Simulation summary

compound & symmetry & system & theory & remark & result \\
\hline
monoclinic HfO2 & P21/c & Mg on Hf's site next to interstitial F & r²SCAN & Mg_Hf–F_i(-1) can rearrange into a lower defect; Mg_Hf–F_i can rearrange into a lower defect; F_i can rearrange into a lower defect & binding energy (positive if they attract) (Mg_Hf(0) + F_i(-1) → Mg_Hf–F_i(-1)) 1.62 eV \\
tetragonal platinum selenide (PtSe) & P4$_2$/mmc & neutral vacant Pt site (Va$_{\mathrm{Pt}}$), Pt-rich limit & r²SCAN & - & formation energy 1.61 eV \\
2H-WS2 & P63/mmc & C on S's site & HSE & - & net spin moment (charge 0) 0 μB; net spin moment (charge -1) 1 μB; net spin moment (charge -2) 0 μB \\
rhombohedral AlF$_6$K$_2$Li & - & (01-12) slab, top layer K, then F & r²SCAN & - & filled surface states above valence top 0.17 eV; tensile surface stress averaged over directions 0.3 N/m \\